- tetragonal NiGe (space group P4/nmm), (110) biaxial strain, ε = -4.5%: HSE06 density of states within about 0.2 eV of the Fermi level 0.237 states/eV per atom, mean Fermi velocity 7.523 10⁵ m/s, energy relative to the unstrained cell 73.00 meV/atom, mean in-plane stress, positive in tension -22.72 GPa
- orthorhombic LaYSi2 (space group Pmc21): r²SCAN electron-phonon coupling constant λ 0.363, electrons' mean free path at 300 K 4.434 nm
- tetragonal Bi2Pd4Zr3As2 (space group I-42m): r2SCAN+SOC hole mass (harmonic mean over directions) 0.504 m_e, energy of mixing from Zr3Pd4As4 and Zr3Pd4Bi4 in the I-42m structure 41.14 meV/atom
- tetragonal Nb2Hf2CN3 (space group P4/mmm): LDA density of states within about 0.2 eV of the Fermi level 0.406 states/eV per atom
- Sn2STe (space group Pmn21), on the lattice of Ge2STe: r2SCAN+rVV10 lowest optical phonon at the zone centre (negative if imaginary) 32.02 cm⁻¹
- tetragonal Zn2Mg2SeTe3 (space group P-4m2), shear strain of +0.75% between the [100] and [001] directions: HSE06 calculated smallest direct gap 2.524 eV, energy relative to the unstrained cell 0.116 meV/atom, shear stress 0.167 GPa
- tetragonal Al3CuNiPt (space group P4mm): PBEsol lowest optical phonon at the zone centre (negative if imaginary) 88.59 cm⁻¹
- trigonal CdScCsF6 (space group P312): HSE06 calculated band gap 7.3 eV
- tetragonal CoPt2Mo (space group P4/mmm): HSE12s net moment 0.6 μB per atom
- TiNbMoZn (space group P4mm), -3% uniaxial strain along [001], other dimensions held: HSE06 lowest optical phonon at the zone centre (negative if imaginary) 148.4 cm⁻¹
- trigonal WSiGe (space group P3212): PBEsol energy of formation -0.1 eV per atom
- tetragonal Cs2SeCl4Br2 (space group I4/mmm), (001) biaxial strain, ε = -3%: r²SCAN strain normal to the (001) plane 2.932 %
- Ir2SnGeSe8 (space group P-1): rVV10 density of states within about 0.4 eV of the Fermi level 0.646 states/eV per atom, shear modulus (Hill average) 15.20 GPa, Young's modulus (Hill average) 41.10 GPa, highest zone-centre vibration of the computed cell 202.3 cm⁻¹, Poisson's ratio (Hill average) 0.352
- tetragonal Cd5S4Se (space group I-4): PET-OMAD-S (machine-learned potential) bulk modulus 58 GPa
- La2PdCuGe2 (space group P-6m2), on the lattice of La2NiCuGe2: HISS+SOC density of states within about 0.2 eV of the Fermi level 0.269 states/eV per atom
- cubic CTe2 (space group Pa-3): LDA lowest optical phonon at the zone centre (negative if imaginary) 19.06 cm⁻¹
- tetragonal AlW2 (space group I4/mmm): rev-vdW-DF2 lowest optical phonon at the zone centre (negative if imaginary) 144.9 cm⁻¹
- tetragonal Co2LuGe2 (space group I4/mmm): HSE06 volume 15 Å³ per atom
- trigonal SnTaS2Se2 (space group P3m1): r2SCAN+D3(BJ) volume 22 Å³ per atom
- MgGeP2 (space group I-42d): HSE06 calculated smallest direct gap 2.127 eV [experiment: MgGeP2 (sphalerite, F-43m): band gap = 2.0 eV]
- Pb3GeSi6 (space group R3m): r²SCAN energy of formation 0.3 eV per atom
- rhombohedral ZrCaO3 (space group R-3c): rigid-ion Morse (force field) elastic constant C11 336.5 GPa, elastic constant C12 156.0 GPa, elastic constant C13 123.4 GPa, elastic constant C33 234.7 GPa, elastic constant C44 -185.3 GPa
- VNb (space group Cmmm): OFR2 density of states within about 0.2 eV of the Fermi level 1.551 states/eV per atom, mean Fermi velocity 4.059 10⁵ m/s, Drude plasma energy (mean over directions) 7.473 eV, resistivity times mean free path, ρλ (mean over directions) 4.321 10⁻¹⁶ Ω m²
- trigonal Mo2AlNaO8 (space group P-3m1): PBEsol bulk modulus 52 GPa
- tetragonal GaIr2Mg (space group P4/mmm), (100) in-plane biaxial strain of +1.5%, no out-of-plane cell relaxation: PBEsol density of states within about 0.2 eV of the Fermi level 0.311 states/eV per atom, mean Fermi velocity 7.965 10⁵ m/s, energy relative to the unstrained cell 9.014 meV/atom, mean in-plane stress, positive in tension 6.648 GPa
- tetragonal Au2RhHf (space group P4/mmm): HSE06 energy of formation -0.5 eV per atom
- cubic BiZnCu (space group F-43m): LDA volume 19 Å³ per atom
- cubic GaNi4Ta (space group F-43m): r²SCAN volume 12 Å³ per atom
- orthorhombic BiZnCaBaAs (space group Cmc21): r²SCAN (remark: doubtful: the cell and its end members may not have kept one structure) energy of mixing from BaCaZnBi2 and BaCaZnAs2 in the Cmc21 structure 26.6 meV/atom
- rhombohedral TiZrNSe (space group R3m), constrained to the ZrTiCSe lattice: PBEsol calculated band gap 0.0 eV
- trigonal Pd2Cu2Co (space group P3m1), at 16 gigapascals: r²SCAN net moment 0.5 μB per atom
- wurtzite MgSe (space group P63mc), +1% biaxial strain in the (0001) plane: PBEsol+D3(BJ) static permittivity 7